Computed values

* tetragonal TaNO (I4$_{1}$md), (100)-oriented surface, 7.8 Å film: PBEsol EA 4.5 eV